Calculated properties

Formula  Symmetry  Case  Functional  Remark  Calculated band-gap energy [eV]  experimental value
GeSiO4  Cmmm  -  TASK  -  5.04  -
K2CaHgSbAs  Pmc2_1  -  r2SCAN+rVV10  -  0.52  -
TbIrGe  Pnma  -  r2SCAN meta-GGA  4f levels left out  0.00  -
GeS2  P42/nmc  start: r²SCAN  GW (G₀W₀@r2SCAN)  -  2.74  GeS2 (phase not stated): band gap 3.4 eV
Mg3BeS4  R3m  -  DD-r2SCANH  -  3.73  -
SnGeO4  P2_1/c  -  DD-r2SCANH with spin-orbit coupling  -  4.18  -
BaTe2O6  Cmcm  -  HSE06 hybrid DFT  -  3.42  -
B4As3P  P-4m2  -  HSE06 hybrid DFT  -  1.62  -
zinc phosphate  P2_1/c  -  r2SCAN meta-GGA  -  4.15  -
LiAl2NbN4  P2/m  -  r2SCAN meta-GGA  -  0.00  -
CaNb2O4  Pbcm  -  HSE06 hybrid DFT  -  2.14  -
Mg4HgCd4S9  P3m1  -  HSE06 hybrid DFT  -  1.73  -
PbHfCl6  C2  -  HSE06 hybrid DFT  -  4.96  -
Li3NiIr5Zn  P1  -  r2SCAN meta-GGA  -  0.00  -
CsGaTe2  C2/m  -  r2SCAN+rVV10  -  1.80  -
Cs2GeTe3  C2/m  -  HSE06 hybrid DFT  -  1.56  -
Mg5CdS6  C2/m  -  HSE06 hybrid DFT  -  3.06  -
OsIrAlSi3  Aea2  -  DD-r2SCANH with spin-orbit coupling  -  1.22  -
MgSi(BO3)F3  R3  -  HSE06 hybrid DFT  -  8.92  -
LiZnGaO3  Cmc21  -  HSE06 hybrid DFT  -  2.81  -
BiSc7Se12  C2/m  -  r2SCAN meta-GGA  -  1.34  -
AgAlGe2As4  I-4  -  DD-r2SCANH with spin-orbit coupling  -  0.41  -
GaAl2As3  I-4m2  -  HSE06 hybrid DFT  -  2.06  -
K5La3As2S2  P-3m1  -  r2SCAN+rVV10  -  0.00  -